Simulation summary

NaGdMnTiO6 (space group Pc) by r2SCAN → bulk elastic modulus 192 GPa
GdB2 (space group P6/mmm) by r2SCAN → bulk elastic modulus 150 GPa
Ga3Al3O8 (space group Cm) by r2SCAN → bulk elastic modulus 106 GPa
ZrV3O8 (space group Pc) by r2SCAN+U → bulk elastic modulus 208 GPa